Computed values

## isolated neutral N–Ar atom pair, pair energy minus the sum of the isolated-atom energies, lowest state found
scalar-relativistic ωB97M-V results
remark: not checked against measurements
interaction energy at a separation of 0.1 Å: 9426.9 eV
interaction energy at a separation of 0.125 Å: 6629.7 eV
interaction energy at a separation of 0.15 Å: 4908.5 eV
interaction energy at a separation of 0.2 Å: 2940.3 eV
interaction energy at a separation of 0.25 Å: 1872.0 eV
interaction energy at a separation of 0.3 Å: 1243.8 eV

## isolated neutral O–Na atom pair, pair energy minus the sum of the isolated-atom energies, lowest state found
scalar-relativistic CCSD(T) results
remark: not checked against measurements
interaction energy at a separation of 0.07 Å: 11404.9 eV
interaction energy at a separation of 0.1 Å: 6769.2 eV
interaction energy at a separation of 0.125 Å: 4747.1 eV
interaction energy at a separation of 0.15 Å: 3497.7 eV
interaction energy at a separation of 0.2 Å: 2115.5 eV
interaction energy at a separation of 0.25 Å: 1389.1 eV

## an isolated pair of neutral Rb atoms, lowest electronic state found, relative to the separate atoms
scalar-relativistic PBE0 results
remark: not checked against measurements
interaction energy at a separation of 2.2 Å: 4.185 eV
interaction energy at a separation of 2.4 Å: 2.286 eV
interaction energy at a separation of 2.6 Å: 1.253 eV
interaction energy at a separation of 2.8 Å: 0.656 eV
interaction energy at a separation of 3 Å: 0.279 eV
interaction energy at a separation of 3.25 Å: -0.033 eV

## an isolated pair of neutral Cu and Ga atoms, lowest electronic state found, relative to the separate atoms
scalar-relativistic PBE0 results
remark: not checked against measurements
interaction energy at a separation of 0.25 Å: 9290.2 eV
interaction energy at a separation of 0.3 Å: 6067.2 eV
interaction energy at a separation of 0.35 Å: 4100.9 eV
interaction energy at a separation of 0.4 Å: 2758.3 eV
interaction energy at a separation of 0.45 Å: 1916.6 eV
interaction energy at a separation of 0.5 Å: 1378.1 eV

## isolated neutral C–Na atom pair, pair energy minus the sum of the isolated-atom energies, lowest state found
scalar-relativistic CCSD(T) results
remark: not checked against measurements
interaction energy at a separation of 0.07 Å: 8667.6 eV
interaction energy at a separation of 0.1 Å: 5172.9 eV
interaction energy at a separation of 0.125 Å: 3633.1 eV
interaction energy at a separation of 0.15 Å: 2670.8 eV
interaction energy at a separation of 0.2 Å: 1599.2 eV
interaction energy at a separation of 0.25 Å: 1063.2 eV

## isolated neutral Si–Ir atom pair, pair energy minus the sum of the isolated-atom energies, lowest state found
scalar-relativistic Hartree-Fock results
remark: not checked against measurements; lacks spin-orbit coupling, which matters here
interaction energy at a separation of 0.9 Å: 192.4 eV
interaction energy at a separation of 1 Å: 121.1 eV
interaction energy at a separation of 1.1 Å: 75.39 eV
interaction energy at a separation of 1.2 Å: 47.03 eV
interaction energy at a separation of 1.3 Å: 29.05 eV
interaction energy at a separation of 1.4 Å: 17.53 eV

## isolated neutral Ca–Tc atom pair, pair energy minus the sum of the isolated-atom energies, lowest state found
scalar-relativistic LDA results
remark: not checked against measurements
interaction energy at a separation of 1.2 Å: 41.98 eV
interaction energy at a separation of 1.3 Å: 24.98 eV
interaction energy at a separation of 1.4 Å: 14.06 eV
interaction energy at a separation of 1.5 Å: 7.164 eV
interaction energy at a separation of 1.6 Å: 2.990 eV
interaction energy at a separation of 1.8 Å: -0.621 eV

## isolated neutral V–Co atom pair, pair energy minus the sum of the isolated-atom energies, lowest state found
scalar-relativistic Hartree-Fock results
remark: not checked against measurements
interaction energy at a separation of 1.8 Å: 4.784 eV

## isolated neutral Li–Pb atom pair, pair energy minus the sum of the isolated-atom energies, lowest state found
scalar-relativistic ωB97M-V results
remark: not checked against measurements; lacks spin-orbit coupling, which matters here
interaction energy at a separation of 2.2 Å: -0.918 eV

## isolated neutral Ti–Y atom pair, pair energy minus the sum of the isolated-atom energies, lowest state found
scalar-relativistic MP2 results
remark: not checked against measurements
interaction energy at a separation of 0.35 Å: 4109.4 eV
interaction energy at a separation of 0.4 Å: 2820.7 eV
interaction energy at a separation of 0.45 Å: 2007.1 eV
interaction energy at a separation of 0.5 Å: 1477.3 eV
interaction energy at a separation of 0.6 Å: 852.5 eV
interaction energy at a separation of 0.7 Å: 514.9 eV

## isolated neutral Sc–Lu atom pair, pair energy minus the sum of the isolated-atom energies, lowest state found
scalar-relativistic CCSD(T) results
remark: not checked against measurements
interaction energy at a separation of 0.45 Å: 2680.0 eV
interaction energy at a separation of 0.5 Å: 1905.5 eV
interaction energy at a separation of 0.6 Å: 1036.3 eV
interaction energy at a separation of 0.7 Å: 600.1 eV
interaction energy at a separation of 0.8 Å: 355.1 eV
interaction energy at a separation of 0.9 Å: 215.0 eV

## isolated neutral N–V atom pair, pair energy minus the sum of the isolated-atom energies, lowest state found
scalar-relativistic LDA results
remark: not checked against measurements
interaction energy at a separation of 0.8 Å: 55.85 eV
interaction energy at a separation of 0.9 Å: 28.10 eV
interaction energy at a separation of 1 Å: 12.59 eV
interaction energy at a separation of 1.1 Å: 3.636 eV
interaction energy at a separation of 1.2 Å: -1.662 eV
interaction energy at a separation of 1.3 Å: -4.692 eV